Calculations on Fm-3m GeTe(110) on Fd-3m La2Zr2O7(110) with r2SCAN+rVV10 with HSE06 band edges yield a hole barrier from GeTe into La2Zr2O7 of 3.33 eV and an electron barrier from La2Zr2O7 into GeTe of -1.94 eV.
With r2SCAN+rVV10 with HSE06 band edges, we obtain for a ZrW2(110) [Fd-3m] contact on GeTe(110) [Fm-3m] (remark: this method failed a lab check: a barrier's change between two metals on one substrate) a Schottky barrier Φn of 0.220 eV and a Schottky barrier Φp of 0.0611 eV.
With r2SCAN+rVV10, we obtain for Ag(111) bonded to HfC(001) (rock salt structure) a W_sep of 1.71 J/m², a work of adhesion (lesser of the work of separation and twice the metal surface energy) of 1.71 J/m², a contact angle θ of 67.9 ° and an interfacial distance of 2.44 Å.
Calculations on I4/m Zr5Te4(110) on Fm-3m TiN(100) with r2SCAN+rVV10 yield a W_sep of 1.02 J/m², a minimum distance across the interface d_min of 2.29 Å and a contact potential difference V_CPD of 0.777 eV.
With r2SCAN+rVV10, we obtain for Fm-3m Cu(110) on P21/c SrNb2O6(010) (remark: this method failed a lab check: work of separation) a W_sep of 1.12 J/m².
Calculations on NdPt2(110) [Fd-3m] on LaAlO3(10-14) [R-3c] with r2SCAN+rVV10 yield a minimum distance across the interface d_min of 2.26 Å and a potential step due to the interface dipole of -1.29 eV.
With r2SCAN+rVV10, we obtain for the ML GaS/Pb(100) interface a work of adhesion W_adh for rigid separation of 0.262 J/m², an interlayer distance of 3.47 Å, a work function Φ of the contact of 3.94 eV and a change in E_vac after adding the 2D layer of 0.0641 eV.
Calculations on Bi(0001) on YF3(111) (β-YF3 structure) with r2SCAN+rVV10 with HSE06 band edges yield a Schottky barrier Φn of 4.10 eV.